Computed values

Br diffusion in Rh (bulk) by r2SCAN (remark: this method missed its lab check) → migration barrier of the Br_Rh–V_Rh complex 2.19 eV